DFT results

According to r2SCAN meta-GGA, As₂CaRh₄ in #136 has an elastic constant (C11) of 222 GPa, an elastic constant (C12) of 149 GPa, an elastic constant (C13) of 133 GPa, an elastic constant (C33) of 272 GPa, an elastic constant (C44) of 61.9 GPa and an elastic constant (C66) of 94.6 GPa.
At the r2SCAN meta-GGA level, CuPdY₂ in #11 shows an elastic constant (C46) of 0.1 GPa.
At the r2SCAN+U level, SrVO3 in P21/m shows an elastic constant (C11) of 119 GPa, an elastic constant (C12) of 75.9 GPa, an elastic constant (C13) of 57.9 GPa, an elastic constant (C22) of 217 GPa, an elastic constant (C23) of 51.0 GPa and an elastic constant (C33) of 126 GPa.
At the r2SCAN meta-GGA level, HfNiCu4 in F-43m shows an elastic constant (C11) of 264 GPa, an elastic constant (C12) of 126 GPa and an elastic constant (C44) of 63.9 GPa.
According to r2SCAN+rVV10, Na2H2P2O7·6H2O in C2/c has an elastic constant (C11) of 58.2 GPa, an elastic constant (C12) of 18.4 GPa, an elastic constant (C13) of 23.4 GPa, an elastic constant (C22) of 58.9 GPa, an elastic constant (C23) of 17.1 GPa and an elastic constant (C33) of 46.1 GPa.
At the r2SCAN meta-GGA level, Hf2PtAu3 in P4mm shows an elastic constant (C11) of 230 GPa, an elastic constant (C12) of 174 GPa, an elastic constant (C13) of 128 GPa, an elastic constant (C33) of 339 GPa, an elastic constant (C44) of 75.8 GPa and an elastic constant (C66) of 121 GPa.
According to r2SCAN+rVV10, Mg₄SeTe₃ in #115 has an elastic constant (C11) of 64.5 GPa, an elastic constant (C12) of 24.4 GPa, an elastic constant (C13) of 35.9 GPa, an elastic constant (C33) of 49.7 GPa, an elastic constant (C44) of 19.7 GPa and an elastic constant (C66) of 8.9 GPa.
At the r2SCAN+U level, MnF2 in Fm-3m shows an elastic constant (C11) of 224 GPa, an elastic constant (C12) of 61.9 GPa and an elastic constant (C44) of 20.8 GPa.
According to r2SCAN+U+rVV10, C₄H₈MnN₂O₆ in #15 has an elastic constant (C11) of 22.9 GPa, an elastic constant (C12) of 11.1 GPa, an elastic constant (C13) of 15.5 GPa, an elastic constant (C22) of 69.3 GPa, an elastic constant (C23) of 34.5 GPa and an elastic constant (C33) of 49.8 GPa.
According to r2SCAN meta-GGA, Ba3SrGe2 in Ibam has an elastic constant (C11) of 25.6 GPa, an elastic constant (C12) of 16.4 GPa, an elastic constant (C13) of 6.3 GPa, an elastic constant (C22) of 49.6 GPa, an elastic constant (C23) of 17.6 GPa and an elastic constant (C33) of 36.2 GPa.
According to r2SCAN+rVV10, AlGaSeTe₃Zn in #1 has an elastic constant (C45) of -0.3 GPa, an elastic constant (C46) of -0.2 GPa and an elastic constant (C56) of 0.6 GPa.
At the r2SCAN meta-GGA level, CoCr₂MnSe₆ in #146 shows an elastic constant (C15) of -0.9 GPa.
According to r2SCAN+rVV10, C₁₄H₉Cl₂N in #2 has an elastic constant (C44) of 6.1 GPa, an elastic constant (C55) of 6.8 GPa, an elastic constant (C66) of 4.9 GPa, an elastic constant (C14) of 1.5 GPa, an elastic constant (C15) of -0.7 GPa and an elastic constant (C16) of -3.9 GPa.
At the r2SCAN+U level, FeMg₆O₈Zn in #65 shows an elastic constant (C44) of 133 GPa, an elastic constant (C55) of 130 GPa and an elastic constant (C66) of 35.9 GPa.
At the r2SCAN meta-GGA level, Co₆PbY₁₂ in #204 shows an elastic constant (C11) of 103 GPa, an elastic constant (C12) of 30.8 GPa and an elastic constant (C44) of 33.9 GPa.
According to r2SCAN meta-GGA, CuHf₂LaP₄ in #63 has an elastic constant (C44) of 48.4 GPa, an elastic constant (C55) of 61.3 GPa and an elastic constant (C66) of 90.5 GPa.
At the r2SCAN+rVV10 level, C₈H₄ClN₂OTl in #14 shows an elastic constant (C11) of 18.5 GPa, an elastic constant (C12) of 7.2 GPa, an elastic constant (C13) of 8.0 GPa, an elastic constant (C22) of 29.3 GPa, an elastic constant (C23) of 13.7 GPa and an elastic constant (C33) of 26.6 GPa.
At the r2SCAN meta-GGA level, maghrebite (MgAl₂(AsO₄)₂(OH)₂·8H₂O) shows an elastic constant (C11) of 133 GPa, an elastic constant (C12) of 38.2 GPa, an elastic constant (C13) of 32.8 GPa, an elastic constant (C22) of 116 GPa, an elastic constant (C23) of 22.5 GPa and an elastic constant (C33) of 98.8 GPa.
At the r2SCAN meta-GGA level, Mg₄Pt₇Si₆ in #229 shows an elastic constant (C11) of 275 GPa, an elastic constant (C12) of 104 GPa and an elastic constant (C44) of 88.0 GPa.
According to r2SCAN+rVV10, C12H34Gd2N2O26P4 in P-1 has an elastic constant (C44) of 19.4 GPa, an elastic constant (C55) of 23.5 GPa, an elastic constant (C66) of 13.6 GPa, an elastic constant (C14) of 5.2 GPa, an elastic constant (C15) of -1.5 GPa and an elastic constant (C16) of -6.4 GPa.
At the r2SCAN+rVV10 level, C₄H₁₀DyN₃O₁₂ in #2 shows an elastic constant (C24) of -0.2 GPa, an elastic constant (C25) of -6.3 GPa, an elastic constant (C26) of 0.8 GPa, an elastic constant (C34) of -6.4 GPa, an elastic constant (C35) of -4.8 GPa and an elastic constant (C36) of 3.0 GPa.
At the r2SCAN meta-GGA level, O₈TaTi₂Y in #12 shows an elastic constant (C11) of 254 GPa, an elastic constant (C12) of 50.2 GPa, an elastic constant (C13) of 4.3 GPa, an elastic constant (C22) of 410 GPa, an elastic constant (C23) of 180 GPa and an elastic constant (C33) of 331 GPa.
According to r2SCAN meta-GGA, AlGa₂Ge₂PdSc₃ in #38 has an elastic constant (C11) of 187 GPa, an elastic constant (C12) of 68.8 GPa, an elastic constant (C13) of 72.6 GPa, an elastic constant (C22) of 153 GPa, an elastic constant (C23) of 76.2 GPa and an elastic constant (C33) of 171 GPa.
According to r2SCAN+rVV10, C₃₀H₁₈O₆ in #2 has an elastic constant (C45) of -1.8 GPa, an elastic constant (C46) of -0.4 GPa and an elastic constant (C56) of -0.9 GPa.